Simulation summary

Calculations on orthorhombic K3AlBi2 (Ibam) with r2SCAN+rVV10 yield an electron effective mass along the a axis of 0.11 m_0, a me*[001] of 0.12 m_0 and an electron effective mass me* along the b direction of 0.15 m_0.
With r2SCAN+rVV10, we obtain for monoclinic HgGaAlTe2Se2 (C2) an effective mass of electrons at an angle of 4° to the crystallographic a axis of 0.15 m_0, an electron effective mass me* along the b direction of 0.20 m_0 and an electron effective mass along a direction 4° from the reciprocal axis c* of 0.25 m_0.
With r2SCAN+rVV10, we obtain for Rb2CuRhBr6 (P-3m1) an in-plane electron effective mass m*ab of 0.76 m_0 and a me*[001] of 3.4 m_0.
With r²SCAN, we obtain for monoclinic ordered Mg0.25Zn0.75WO4 (P2) an electron effective mass me* along the b direction of 1.2 m_0, a mn* at 10° to the bc-plane normal of 1.7 m_0 and an effective mass of electrons at an angle of 10° to the crystallographic c axis of 3.2 m_0.